With DFT (PBEsol), we obtain for SnGe3Si6 in Imm2 a lowest Γ-point phonon frequency excluding acoustic modes (imaginary reported as negative) of 51.79 1/cm.
Calculations on Al2LaMg in P4/mmm with MACE-MPA-0 (machine-learned potential) yield a lowest Γ-point phonon frequency excluding acoustic modes (imaginary reported as negative) of 90.03 1/cm.
With DFT (PBEsol), we obtain for half-Heusler PtTiGe (pressurized to 12 GPa) a lowest Γ-point phonon frequency excluding acoustic modes (imaginary reported as negative) of 224.4 1/cm, a lattice thermal conductivity (κxx + κyy + κzz)/3 at room temperature of 41.19 W/(m·K) and an isotopically pure lattice thermal conductivity κ_pure at room temperature, averaged over x, y and z of 42.44 W/(m·K).
Calculations on Rh2MgBaN2 in P4/mmm with SG4 yield a lowest Γ-point phonon frequency excluding acoustic modes (imaginary reported as negative) of -99.04 1/cm.
Calculations on Hg5S2Se3 in R3m with DFT (PBEsol) yield a lowest Γ-point phonon frequency excluding acoustic modes (imaginary reported as negative) of 17.36 1/cm.
Calculations on wurtzite CdS in P63mc (-2.25% uniaxial strain along [1-100]) with optB86b-vdW yield a lowest Γ-point phonon frequency excluding acoustic modes (imaginary reported as negative) of 37.70 1/cm.
With DFT (PBEsol), we obtain for CdMg7O8 in Cmmm a lowest Γ-point phonon frequency excluding acoustic modes (imaginary reported as negative) of 142.7 1/cm, a lattice thermal conductivity (κxx + κyy + κzz)/3 at room temperature of 11.86 W/(m·K) and an isotopically pure lattice thermal conductivity κ_pure at room temperature, averaged over x, y and z of 12.20 W/(m·K).
Calculations on Mo3WSe4Te4 in P3m1 (+1.12% shear deformation between [1-100] and [11-20]) with rVV10 yield a lowest Γ-point phonon frequency excluding acoustic modes (imaginary reported as negative) of 14.92 1/cm.